Crystal & Space group & Case & Functional & Remark & Result \\
\hline
tetragonal CaPbZr2O6 & P4/mmm & - & r²SCAN & - & calculated band gap 3.36 eV \\
tetragonal Sr2BiTaO6 & P4/mmm & P = 6 GPa & GGA-PBE & - & lattice constant a 4.213 Å; lattice constant c 8.422 Å; density 7.345 g/cm³; mean distance to the nearest neighbour 2.222 Å; shortest distance from Bi to its first shell of neighbours 2.106 Å; longest distance from Bi to its first shell of neighbours 2.291 Å \\
tetragonal lanthanum copper oxyselenide (LaCuOSe) & P4/nmm & biaxial ε∥ = +1%, (001) plane & PET-OMAD-S (machine-learned potential) & - & energy relative to the unstrained cell 1.563 meV/atom; mean in-plane stress, positive in tension 1.468 GPa \\
orthorhombic TiF2Cl2 & Cmmm & ε_biax = +1% in the (010) plane, all other strains zero & r2SCAN+D3(BJ) & doubtful & hole mass (harmonic mean over directions) 1.551 m_e \\
B2 YRh & Pm-3m & - & GGA-PBEsol & doubtful & density of states within about 0.2 eV of the Fermi level 0.360 states/eV per atom; mean Fermi velocity 3.693 10⁵ m/s \\
monoclinic MoFeAl6 & C2/m & biaxial ε∥ = +2.4%, (100) plane & GGA-PBEsol & - & volume 14.6 Å³ per atom \\
tetragonal Pb2ZrSnO6 & P4mm & - & DFT-LDA & - & volume 13.6 Å³ per atom \\
monoclinic NbW3S4Se4 & Pm & -1.5% strain applied along the [010] axis & PBE+D3(BJ) & - & density of states within about 0.4 eV of the Fermi level 0.261 states/eV per atom; energy relative to the unstrained cell 2.802 meV/atom; uniaxial stress, positive in tension -3.085 GPa \\